cubic cesium hexachloroiridate(IV) in Fm-3m, no. 225, (111) face, 5.8 Å slab; GGA-PBEsol; magnetization M: 0.11 Bohr magnetons per atom
Ba2SnPbO6, (100) surface slab, with a thickness of about 9 Å; GGA-PBEsol; ionization potential (IP): 5.93 eV
tetragonal FeCu(110) surface in P4/mmm, no. 123, 8.7 Å slab; GGA-PBEsol; magnetization M: 1.38 Bohr magnetons per atom
CdI2-type vanadium ditelluride, 2D form, 1 monolayer; DFT-LDA; magnetization M: 0.21 Bohr magnetons per atom